Simulation summary

SCAN+rVV10 run on (0001) CsMo₃S₃ surface [P6₃/m], 8.8 Å thick layer finished: electron affinity χ = 4.03 eV
PBEsol+D3 run on (101̄0) InAl₂P₂As surface [P6₃mc], 3.5 Å thick layer finished: electron affinity χ = 3.21 eV
DFT-LDA run on (1 0 0) Cs₂PbCl₂At₂ surface [I4/mmm], 5.7 Å thick layer finished: electron affinity χ = 2.96 eV
DFT (r2SCAN) run on CuMnBiSe3 [P21/m], (010) surface, 7.8 Å film (remark: not the ground state) finished: electron affinity χ = 4.27 eV
HISS run on (0 1 0) BaNb₂O₆ surface [C2/m], 7.8 Å thick layer finished: electron affinity χ = 1.83 eV
DFT (PBEsol) run on CdZnS2 [P-4m2], (100) surface, 9.8 Å film finished: electron affinity χ = 4.14 eV
EV93 run on (1 0 0) HgZn₂S₃ surface [Imm2], 5.8 Å thick layer finished: electron affinity χ = 3.51 eV
DFT (PBEsol) run on Cs3H2F [I4/mmm], (100) surface, 4.3 Å film finished: electron affinity χ = 0.68 eV
DFT (PBEsol) run on (0 0 1) K₂SbBr₅ surface [C2], 15.7 Å thick layer finished: electron affinity χ = 4.08 eV
DFT (PBEsol) run on K2CdGeSe4, (100) film, about 8 Å thick (on the ordered crystal's own axes), with Te for the outermost Se finished: electron affinity χ = 3.74 eV
HISS run on (112̄0) RbTlS surface [P3m1], 4.3 Å thick layer finished: electron affinity χ = 1.52 eV
DFT (r2SCAN) run on (1 0 0) Cd₂OSe surface [Pnma], 6.0 Å thick layer finished: electron affinity χ = 4.37 eV